r2SCAN+rVV10 gives the reaction C4H11O3Si* + H2 → Si(nBu)(OH)3 + H* at a full inhibitor layer of butyltrihydroxysilane (bound by Si(nBu)(OH)3 + OH* → SiC4H11O3* + H2O; 3.6 per nm²) on OH-terminated amorphous Al₂O₃ (7.2 OH nm⁻²) (lateral cell area: 1.11 nm²) (remark: one patch of a glass that a learned potential made; the slab has a lower form) a H–Al bond length of the newly formed bond in the product of 1.60 Å.